Calculated properties

Calculations on the reaction of the OH⁻ anion with In(OH)<sub>2</sub>(H<sub>2</sub>O)–AsH<sub>2</sub> (model compound for InAs) that cleaves the In–As linkage in water (4 further explicit waters, etchant at 1 mol/L, an alternative to the lowest path found, hydrolysis) with r2SCAN-D4/SMD//B3LYP-D4 (remark: this method missed its lab check; the metal has fewer neighbors than in many solids, so may react far more easily than its film; the metal may hold too few waters; ωB97M-V's barriers on metals are below measured ones) yield a Gibbs energy barrier at 25 °C (largest rise from the reactants or any minimum reached first) of 119.1 kJ/mol.
Calculations on the H-transfer step from adsorbed CH<sub>3</sub>C(CH<sub>2</sub>)O to the W(110) surface, CH<sub>3</sub>C(CH<sub>2</sub>)O* → CH<sub>3</sub>C(CH)O* + H* with r2SCAN+rVV10//rev-vdW-DF2 (remark: the same calculation in rev-vdW-DF2 missed its lab check) yield an activation barrier from the adsorbed reactant of 0.41 eV.
With r2SCAN+rVV10, we obtain for the band of the C-H stretch of CH3 bonded to Ru and Si (the higher in wavenumber of 2 such; 2 modes per cell) at the reacting site before the step SiMe3* → SiMe2* + Me* (earlier: SiMe3(NMe2) dissociates at its bond to NMe2) on bare Ru(0001) (1.0 nm² cell) (remark: such values missed their lab check in r2SCAN+rVV10) a harmonic wavenumber (intensity-weighted mean) of 3022 cm-1, an anharmonic wavenumber (Morse estimate) of 2861 cm-1 and a harmonic wavenumber with D in place of H of 2192 cm-1.
With r2SCAN-D4//ωB97X-D3(BJ), we obtain for gaseous Co(acac)(OOH) (acac: acetylacetonate) an energy of the doublet relative to the quartet of 6.2 kJ/mol.